| compound | case | functional | remark | quadrupole coupling C_Q of ¹¹⁵In [MHz] |
|---|---|---|---|---|
| reduced-density amorphous InGaZnO4 (ρ = 5.24 g cm⁻³) | In atom (bonded to 6 O; 3.45 Å from the defect) at an O vacancy holding one H (charge -1; as H on metal; the missing O was bonded to 2 In and 2 Zn; nearest metals In at 1.7 Å, Zn at 1.8 Å, In at 2.1 Å, Zn at 2.3 Å and Ga at 3.4 Å) | HSE06 on r²SCAN geometries | such values missed their lab check, which had only other elements; a learned potential made the glass; it may ionize in a larger cell; metals trap two of the electrons, and in HSE06 such forms are almost never as stable as charge +1; the sign means little, as η is near 1 | 106 |